First-principles data

We ran r2SCAN on HSE06 geometries on the boron–platinum complex (B_Si–Pt_Si) in diamond cubic silicon in Fd3̄m, #227 (charge 0, spin 1/2, about C3v symmetry, nucleus: Pt with 1 B at 2.16 Å and 3 Si at 2.38 Å, part of the defect, 2.16 Å from the atom with the most spin) (remark: transition-metal guests' couplings missed their lab check; in a test radical the isotropic part was over 25% off the all-electron value) and found that its isotropic ¹⁹⁵Pt hyperfine coupling constant A_iso is 1152 MHz and its anisotropic ¹⁹⁵Pt hyperfine coupling constant b (A∥ = a + 2b) is 241 MHz.